DFT results

Task: estimate the DD-r2SCAN result for the Al_Zn-V_Zn complex in zinc-blende ZnS (space group F-43m) (in its lowest form at each charge) (remark: not checked against measurements).
Answer: lowest eigenvalue of the elastic dipole tensor in charge state -1, with the Fermi level at the VBM (positive for lattice expansion) -4.7 eV, elastic dipole P_mid (intermediate eigenvalue, positive for outward expansion of the crystal), charge -1, EF = VBM -4.6 eV and largest elastic dipole eigenvalue at charge -1, Fermi energy at the valence-band maximum (positive if the lattice expands) -4.0 eV

Task: estimate the DFT-r2SCAN result for the B_Mg-Sc_Mg complex in B1 MgO (in its lowest form at each charge) (remark: not checked against measurements).
Answer: lowest eigenvalue of the elastic dipole tensor in charge state +2, with the Fermi level at the VBM (positive for lattice expansion) 6.5 eV, elastic dipole P_mid (intermediate eigenvalue, positive for outward expansion of the crystal), charge +2, EF = VBM 6.5 eV and largest elastic dipole eigenvalue at charge +2, Fermi energy at the valence-band maximum (positive if the lattice expands) 12.5 eV

Q: What does HSEsol give for the Y_Hf-H_i complex in baddeleyite-type HfO2 (in its lowest form at each charge) (remark: the supercell may bias an open shell's anisotropy; not checked against measurements)?
A: The lowest eigenvalue of the elastic dipole tensor in charge state +1, with the Fermi level at the VBM (positive for lattice expansion) is 3.9 eV, the elastic dipole P_mid (intermediate eigenvalue, positive for outward expansion of the crystal), charge +1, EF = VBM is 10.0 eV and the largest elastic dipole eigenvalue at charge +1, Fermi energy at the valence-band maximum (positive if the lattice expands) is 12.8 eV.

Q: What does DD-r2SCAN give for the Cl_O-F_i complex in monoclinic ZrO2 (in its lowest form at each charge) (remark: not checked against measurements)?
A: The minimum principal component of the elastic dipole tensor for q = 0 (positive = expansive) is 4.0 eV, the median of the three elastic dipole tensor eigenvalues for the defect with charge 0 (positive when the crystal tends to expand) is 12.8 eV and the largest principal value of the elastic dipole tensor in charge state 0 (positive for lattice expansion) is 18.8 eV.

Task: estimate the DD-r2SCAN result for Sb on Si's site next to interstitial N in diamond cubic Si (space group Fd-3m) (in its lowest form at each charge).
Answer: lowest eigenvalue of the elastic dipole tensor in charge state +1, with the Fermi level at the VBM (positive for lattice expansion) 0.6 eV, elastic dipole P_mid (intermediate eigenvalue, positive for outward expansion of the crystal), charge +1, EF = VBM 11.3 eV and largest elastic dipole eigenvalue at charge +1, Fermi energy at the valence-band maximum (positive if the lattice expands) 20.3 eV

Q: What does DD-r2SCAN give for C on O's site next to Mg on Al's site in α-Al2O3 (space group R-3c) (in its lowest form at each charge) (remark: the supercell may bias an open shell's anisotropy; not checked against measurements)?
A: The minimum principal component of the elastic dipole tensor for q = 0 (positive = expansive) is 8.1 eV, the median of the three elastic dipole tensor eigenvalues for the defect with charge 0 (positive when the crystal tends to expand) is 14.8 eV and the largest principal value of the elastic dipole tensor in charge state 0 (positive for lattice expansion) is 25.3 eV.

Task: estimate the DFT-r2SCAN result for the N_O-Si_In complex in bixbyite In2O3 (space group Ia-3) (in its lowest form at each charge) (remark: the supercell may bias an open shell's anisotropy; not checked against measurements).
Answer: lowest eigenvalue of the elastic dipole tensor in charge state +3, with the Fermi level at the VBM (positive for lattice expansion) -5.9 eV, elastic dipole P_mid (intermediate eigenvalue, positive for outward expansion of the crystal), charge +3, EF = VBM -0.4 eV and largest elastic dipole eigenvalue at charge +3, Fermi energy at the valence-band maximum (positive if the lattice expands) 7.2 eV

Q: What does DFT-r2SCAN give for S on As's site next to Sn on Ga's site in zinc-blende GaAs (space group F-43m) (in its lowest form at each charge) (remark: the pair may not be bound)?
A: The lowest eigenvalue of the elastic dipole tensor in charge state +2, with the Fermi level at the VBM (positive for lattice expansion) is 5.5 eV, the elastic dipole P_mid (intermediate eigenvalue, positive for outward expansion of the crystal), charge +2, EF = VBM is 5.8 eV and the largest elastic dipole eigenvalue at charge +2, Fermi energy at the valence-band maximum (positive if the lattice expands) is 5.8 eV.

Q: What does DD-r2SCAN give for the Zr_Si-Cu_i complex in α-quartz SiO2 (in its lowest form at each charge) (remark: not checked against measurements)?
A: The lowest eigenvalue of the elastic dipole tensor in charge state +1, with the Fermi level at the VBM (positive for lattice expansion) is 1.6 eV, the elastic dipole P_mid (intermediate eigenvalue, positive for outward expansion of the crystal), charge +1, EF = VBM is 4.6 eV and the largest elastic dipole eigenvalue at charge +1, Fermi energy at the valence-band maximum (positive if the lattice expands) is 13.1 eV.

Q: What does DFT-HSE06 give for N on O's site next to Ti on Hf's site in HfZrO4 (space group Pc) (an ordered alloy, in its lowest form at each charge) (remark: not checked against measurements)?
A: The lowest eigenvalue of the elastic dipole tensor in charge state +3, with the Fermi level at the VBM (positive for lattice expansion) is -4.0 eV, the elastic dipole P_mid (intermediate eigenvalue, positive for outward expansion of the crystal), charge +3, EF = VBM is 0.2 eV and the largest elastic dipole eigenvalue at charge +3, Fermi energy at the valence-band maximum (positive if the lattice expands) is 9.0 eV.

Task: estimate the DFT-HSE06 result for As on Si's site next to interstitial C in 4H-SiC (space group P63mc) (in its lowest form at each charge) (remark: the spin is unsure; the pair may not be bound; not checked against measurements).
Answer: lowest eigenvalue of the elastic dipole tensor in charge state +1, with the Fermi level at the VBM (positive for lattice expansion) 13.8 eV, elastic dipole P_mid (intermediate eigenvalue, positive for outward expansion of the crystal), charge +1, EF = VBM 15.7 eV and largest elastic dipole eigenvalue at charge +1, Fermi energy at the valence-band maximum (positive if the lattice expands) 35.9 eV

Q: What does DFT-HSE06 give for the F_O-Y_Zr complex in zircon (ZrSiO4) (in its lowest form at each charge) (remark: not checked against measurements)?
A: The minimum principal component of the elastic dipole tensor for q = 0 (positive = expansive) is 9.6 eV, the median of the three elastic dipole tensor eigenvalues for the defect with charge 0 (positive when the crystal tends to expand) is 11.3 eV and the largest principal value of the elastic dipole tensor in charge state 0 (positive for lattice expansion) is 14.9 eV.